According to LAK ΔSCF on r2SCAN geometries, a Ga atom (with a share of the trapped electrons; neighbours O at 1.85, 1.86 and 1.97 Å; nearest metal Ga at 2.67 Å; 1.67 Å from the defect) at an O vacancy (charge 0; the missing O was bonded to 2 Ga and 1 Zn; nearest metals Ga at 1.6 Å, Ga at 1.7 Å, Zn at 2.6 Å, Ga at 3.3 Å and Zn at 3.5 Å) in amorphous InGaZnO4 of low density (5.24 g/cm³) (remark: not checked against measurements; a learned potential made the glass) has a Ga 2p XPS binding energy shift vs. the mean over Ga atoms in the defect-free film of -0.25 eV.